DFT results

Formula; System; Functional; Remark; d(O–Ga) [angstrom]; Length of the O-Si bond to the adsorbed species [angstrom]
amorphous InGaZnO4 with 6.9 OH groups/nm²; "surface O atom (bonded to Ga, and to Si of the adsorbate; 0.4 Å above the adsorbate-free surface's top heavy atom) beside the adsorbed product of the step O-SiHCl2* + H2O → O-SiHCl(OH)* + HCl (earlier: SiHCl3 binds at O-H and loses Cl as HCl), θ = 0.86 nm⁻²"; r2SCAN+rVV10; "one small patch, and a learned potential made the glass; the surface is metastable, as it has a lower form; the product may have lower forms"; 1.79; 1.60